Calculations on InGaS2Se (Cmc21) with PET-OMAD-S+D3(BJ) (machine-learned potential) yield an E_f of -0.67 eV/atom.

Calculations on TaNb3Mn2In2 (I4/mmm) with PBEsol yield an E_f of -0.03 eV/atom.